- TaNbCSi (R3m): TPSS (remark: doubtful: it includes the strain energy of another functional's geometry) energy of formation -0.5 eV/atom
- MgCdZn2O4 (Pm): DFT (PBEsol) energy of formation -1.7 eV/atom
- trigonal SrMgCuBi2 (P3m1, trigonal): LAK energy of formation -0.3 eV/atom
- tetragonal W2CoNi (P4/mmm, tetragonal): LAK (remark: not the ground state; doubtful: it includes the strain energy of another functional's geometry) energy of formation 0.4 eV/atom
- Fe3Ni2 (I4/mmm): PET-OMat-S (machine-learned potential) energy of formation 0.0 eV/atom
- trigonal Al3B3N4Sb2 (P3m1, trigonal): DFT (LDA) (remark: doubtful: it includes the strain energy of another functional's geometry) energy of formation 0.0 eV/atom
- tetragonal GeZrO4 (P-4m2, tetragonal): BLYP energy of formation -2.3 eV/atom
- Fe6Co5Pt (Pmmm): SevenNet-l3i5 (machine-learned potential) (remark: doubtful: it relaxed to a cell whose proportions differ from the given one's by over 8%) energy of formation -0.1 eV/atom
- orthorhombic Ho8Nd4Mn5Bi (Immm, orthorhombic): DFT (PBE) energy of formation 0.0 eV/atom
- tetragonal CaMnFeAs2 (I-4m2, tetragonal): DFT (PBEsol) energy of formation -0.6 eV/atom
- NaFeSn2O6 (C2/c): DFT (r2SCAN) (remark: not the ground state) energy of formation -1.7 eV/atom
- BaMoSb2 (I4/mmm): DFT (PBEsol) energy of formation -0.4 eV/atom
- monoclinic Ga4S3Te3 (C2/m, monoclinic): rVV10 energy of formation -0.3 eV/atom
- Hf4TiCN4 (R3m): DFT (PBE) (remark: doubtful: it includes the strain energy of another functional's geometry) energy of formation -1.7 eV/atom
- GeSn2N4 (P21/m): SevenNet-l3i5 (machine-learned potential) energy of formation 0.2 eV/atom
- trigonal TiReS3Se (P3m1, trigonal): PBE+D3(BJ) energy of formation -0.8 eV/atom
- rhombohedral InGa4P2Sb3 (R3m, rhombohedral): PET-OMat-S (machine-learned potential) energy of formation -0.2 eV/atom
- hexagonal SbTaBi2F2 (P-6m2, hexagonal): DFT (LDA) (remark: doubtful: it includes the strain energy of another functional's geometry) energy of formation -0.7 eV/atom
- rhombohedral Pd5PbSi (R3m, rhombohedral): SevenNet-l3i5 (machine-learned potential) energy of formation -0.3 eV/atom
- tetragonal CsLuSn2O6 (I-42m, tetragonal): DFT (PBE) energy of formation -1.7 eV/atom
- cubic SnSi3C4 (P-43m, cubic): DFT (LDA) energy of formation 0.1 eV/atom
- RuFe (R-3m): SevenNet-0 (machine-learned potential) (remark: not the ground state) energy of formation 0.1 eV/atom
- hexagonal GeSiO4 (P6_3, hexagonal): DFT (PBEsol) energy of formation -2.3 eV/atom
- orthorhombic Ga4NPAs2 (Amm2, orthorhombic), ordered, space group Imm2, 50% unlike pairs: PET-OMat-S (machine-learned potential) energy of formation -0.2 eV/atom